Calculated properties

Q: What does DFT-PBEsol give for Ca₂PdPt₅Al₄ [Cmmm, no. 65]?
A: The average volume per atom is 17 Å3/atom.